compound & space group & functional & electronic DOS in a window of about ±0.4 eV centered on the Fermi energy [states/eV per atom] \\
\hline
Bi3TeSe3 & P21/m, No. 11 & DFT (r2SCAN) & 0.324 \\